Simulation summary

Ca3InO (P6_3/mmc) by HISS → density of states within about 0.2 eV of the Fermi level 0.634 states/eV per atom
Pt2B, (010)-oriented slab, approximately 8 Å thick, with Pd on the outermost Pt sites by DFT (r2SCAN) (remark: doubtful) → density of states within about 0.2 eV of the Fermi level 0.298 states/eV per atom
europium dicarbide (I4/mmm), (1 0 0) surface plane, film 3.8 angstroms in thickness by DFT-PBEsol → density of states within about 0.2 eV of the Fermi level 3.062 states/eV per atom, spin polarisation near the Fermi level 96.67 %, largest spin moment on one atom 6.633 μB
Rh5Ni, (110)-oriented slab, roughly 8 Å in thickness, a {100} face of the cubic parent, outermost nickel substituted with cobalt by hybrid DFT (HSE06) → density of states within about 0.2 eV of the Fermi level 0.650 states/eV per atom, spin polarisation near the Fermi level -28.18 %, largest spin moment on one atom 2.360 μB
BaMnPF (P4/nmm) by DFT-PBEsol → density of states within about 0.2 eV of the Fermi level 0.600 states/eV per atom, spin polarisation near the Fermi level -73.58 %, largest spin moment on one atom 1.252 μB
HfIrCoAl (F-43m), (1 1 0) surface plane, film 8.7 angstroms in thickness by DFT (LDA) → density of states within about 0.2 eV of the Fermi level 0.606 states/eV per atom, largest spin moment on one atom 0.000 μB
LaZn2GaGe (Imm2) by r2SCAN+SOC → density of states within about 0.2 eV of the Fermi level 0.261 states/eV per atom
Ba2CoN2 (C2/m), (0 1 0) surface plane, film 8.4 angstroms in thickness by vdW-DF-cx → density of states within about 0.2 eV of the Fermi level 0.630 states/eV per atom, spin polarisation near the Fermi level -21.87 %, largest spin moment on one atom 0.833 μB
Pd2Ga2Al, (10-10) film, about 11 Å thick (on the ordered crystal's own axes), with Zn for the outermost Ga by hybrid DFT (HSE06) → density of states within about 0.2 eV of the Fermi level 0.350 states/eV per atom
CoCu4Al5 (C2/m), (1 0 0) surface plane, film 5.0 angstroms in thickness by r2SCAN+rVV10 → density of states within about 0.2 eV of the Fermi level 0.504 states/eV per atom
HfZrMoIr (F-43m), (1 1 0) surface plane, film 4.6 angstroms in thickness by DFT (r2SCAN) → density of states within about 0.2 eV of the Fermi level 0.950 states/eV per atom
Ta5Cr (C2/m), (1 1 0) surface plane, film 9.1 angstroms in thickness by DFT (LDA) (remark: doubtful) → density of states within about 0.2 eV of the Fermi level 1.125 states/eV per atom
Be2Hf (P6/mmm) by TM → density of states within about 0.2 eV of the Fermi level 0.520 states/eV per atom, mean Fermi velocity 5.165 10⁵ m/s
LiMoOsAl (F-43m), (1 1 0) surface plane, film 6.4 angstroms in thickness by HSEsol → density of states within about 0.2 eV of the Fermi level 0.574 states/eV per atom
Y2AuZn (Fm-3m), (1 1 0) surface plane, film 10.0 angstroms in thickness by hybrid DFT (HSE06) → density of states within about 0.2 eV of the Fermi level 0.423 states/eV per atom
HfTiN (C2/m), (001) surface, 4.8 Å film by hybrid DFT (HSE06) (remark: doubtful: the average over energy may be far from the value at the Fermi level itself, and can even change the other way) → density of states within about 0.2 eV of the Fermi level 0.273 states/eV per atom
Hf2ZrC2N (P3m1), (11-20) surface, 4.9 Å film by DFT (r2SCAN) → density of states within about 0.2 eV of the Fermi level 0.393 states/eV per atom
Ca2AlF8, (100)-oriented slab, approximately 13 Å thick, indexed in the unit cell of the ordered structure by DFT-PBEsol → density of states within about 0.2 eV of the Fermi level 1.018 states/eV per atom
Hf4GaSnN2 (P-6m2), (11-20) surface plane, film 4.8 angstroms in thickness by r2SCAN+SOC → density of states within about 0.2 eV of the Fermi level 0.536 states/eV per atom
Mn3Fe4 (C2/m), (100) surface, 8.0 Å film by DFT (LDA) → density of states within about 0.2 eV of the Fermi level 1.362 states/eV per atom, spin polarisation near the Fermi level 31.26 %, largest spin moment on one atom 2.537 μB
Y4Ag3Zn (P4/mmm), (110) surface, 7.5 Å film by DFT-PBEsol (remark: doubtful) → density of states within about 0.2 eV of the Fermi level 0.974 states/eV per atom
Sc2InN (P6_3/mmc), (10-10) surface plane, film 11.2 angstroms in thickness by DFT (r2SCAN) → density of states within about 0.2 eV of the Fermi level 0.627 states/eV per atom
NbPd7 (I4/mmm), (1 0 0) surface plane, film 3.9 angstroms in thickness by vdW-DF3-opt1 → density of states within about 0.2 eV of the Fermi level 0.703 states/eV per atom
Mn3Fe2Co, (010)-oriented slab, approximately 8 Å thick, indexed in the unit cell of the ordered structure by DFT-PBEsol (remark: doubtful) → density of states within about 0.2 eV of the Fermi level 1.350 states/eV per atom, spin polarisation near the Fermi level 13.67 %, largest spin moment on one atom 3.068 μB